Simulation summary

LuMg2NbN4 (C2/c); G0W0@r2SCAN (with r2SCAN's spin-orbit coupling added); calculated minimum direct band gap (G0W0+SOC): 2.12 eV; calculated G₀W₀+SOC gap difference Eg(direct) − Eg(fundamental): 0.13 eV
TlAgHgTeSe (Cmc21, orthorhombic); G0W0@r2SCAN (with r2SCAN's spin-orbit coupling added); calculated minimum direct band gap (G0W0+SOC): 1.67 eV; calculated G₀W₀+SOC gap difference Eg(direct) − Eg(fundamental): 0.24 eV
(H3O)2Sr(SO4)2 (R-3); G0W0@r2SCAN (with r2SCAN's spin-orbit coupling added); calculated minimum direct band gap (G0W0+SOC): 9.81 eV; calculated G₀W₀+SOC gap difference Eg(direct) − Eg(fundamental): 0.10 eV
Rb2SnSb2 (Ibam, orthorhombic); G0W0@r2SCAN (with r2SCAN's spin-orbit coupling added); calculated minimum direct band gap (G0W0+SOC): 1.58 eV; calculated G₀W₀+SOC gap difference Eg(direct) − Eg(fundamental): 0.10 eV
La2MgZrO6 (Fm-3m, cubic); G0W0@r2SCAN (with r2SCAN's spin-orbit coupling added); calculated minimum direct band gap (G0W0+SOC): 4.45 eV; calculated G₀W₀+SOC gap difference Eg(direct) − Eg(fundamental): 0.00 eV
ZnHfO2F2 (P2/c, monoclinic); G0W0@r2SCAN (with r2SCAN's spin-orbit coupling added); calculated minimum direct band gap (G0W0+SOC): 6.95 eV; calculated G₀W₀+SOC gap difference Eg(direct) − Eg(fundamental): 0.26 eV
Cs3BiF6 (Fm-3m); G0W0@r2SCAN (with r2SCAN's spin-orbit coupling added); calculated minimum direct band gap (G0W0+SOC): 6.92 eV; calculated G₀W₀+SOC gap difference Eg(direct) − Eg(fundamental): 0.14 eV
Bi2OS2 (P4/nmm, tetragonal); G0W0@r2SCAN (with r2SCAN's spin-orbit coupling added); calculated minimum direct band gap (G0W0+SOC): 0.78 eV; calculated G₀W₀+SOC gap difference Eg(direct) − Eg(fundamental): 0.00 eV
Tl2BrCl (Pmn21, orthorhombic); G0W0@r2SCAN (with r2SCAN's spin-orbit coupling added); calculated minimum direct band gap (G0W0+SOC): 3.68 eV; calculated G₀W₀+SOC gap difference Eg(direct) − Eg(fundamental): 0.00 eV
TlPbBiF6 (Imm2, orthorhombic); G0W0@r2SCAN (with r2SCAN's spin-orbit coupling added); calculated minimum direct band gap (G0W0+SOC): 6.08 eV; calculated G₀W₀+SOC gap difference Eg(direct) − Eg(fundamental): 0.27 eV
Cs2Ca2BrCl5 (I422, tetragonal); G0W0@r2SCAN (with r2SCAN's spin-orbit coupling added); calculated minimum direct band gap (G0W0+SOC): 8.00 eV; calculated G₀W₀+SOC gap difference Eg(direct) − Eg(fundamental): 0.00 eV
NaLuHf2O6 (Pmn21, orthorhombic); G0W0@r2SCAN (with r2SCAN's spin-orbit coupling added); calculated minimum direct band gap (G0W0+SOC): 7.00 eV; calculated G₀W₀+SOC gap difference Eg(direct) − Eg(fundamental): 0.00 eV
CsRb4F5 (R-3m, rhombohedral); G0W0@r2SCAN (with r2SCAN's spin-orbit coupling added); calculated minimum direct band gap (G0W0+SOC): 9.74 eV; calculated G₀W₀+SOC gap difference Eg(direct) − Eg(fundamental): 0.25 eV
CsIO4 (I41/a); G0W0@r2SCAN (with r2SCAN's spin-orbit coupling added); calculated minimum direct band gap (G0W0+SOC): 6.29 eV; calculated G₀W₀+SOC gap difference Eg(direct) − Eg(fundamental): 0.02 eV
BiTeI (P3m1); G0W0@r2SCAN (with r2SCAN's spin-orbit coupling added); calculated minimum direct band gap (G0W0+SOC): 0.75 eV; calculated G₀W₀+SOC gap difference Eg(direct) − Eg(fundamental): 0.02 eV
Lu3SeSF5 (R3m, rhombohedral); G0W0@r2SCAN (with r2SCAN's spin-orbit coupling added); calculated minimum direct band gap (G0W0+SOC): 4.06 eV
TlLuO2 (R-3m, rhombohedral); G0W0@r2SCAN (with r2SCAN's spin-orbit coupling added); calculated minimum direct band gap (G0W0+SOC): 2.29 eV; calculated G₀W₀+SOC gap difference Eg(direct) − Eg(fundamental): 0.47 eV
α-PdCl2; G0W0@r2SCAN (with r2SCAN's spin-orbit coupling added); calculated minimum direct band gap (G0W0+SOC): 2.97 eV; calculated G₀W₀+SOC gap difference Eg(direct) − Eg(fundamental): 0.43 eV
NaLuO2 (C2/c, monoclinic); G0W0@r2SCAN (with r2SCAN's spin-orbit coupling added); calculated minimum direct band gap (G0W0+SOC): 6.27 eV; calculated G₀W₀+SOC gap difference Eg(direct) − Eg(fundamental): 0.00 eV
orthorhombic Bi2S3; G0W0@r2SCAN (with r2SCAN's spin-orbit coupling added); calculated minimum direct band gap (G0W0+SOC): 1.60 eV; calculated G₀W₀+SOC gap difference Eg(direct) − Eg(fundamental): 0.00 eV